r²SCAN+rVV10 run on pristine Cu(111), reaction [C4H9S]* + TiBr4 → Br* + [C4H9S]TiBr3 at a full inhibitor layer of butanethiol (bound by BuSH → C4H9S* + ½ H2; 6.1 per nm²), less one molecule per cell,, slab cell with a surface area of 1.48 nm² finished: net Bader charge of the reacting Cu atom at the TS = 0.14 e, net Bader charge of the reacting S atom at the TS = -0.42 e, net Bader charge of the reacting Ti atom at the TS = 1.70 e, net Bader charge of the reacting Br atom at the TS = -0.54 e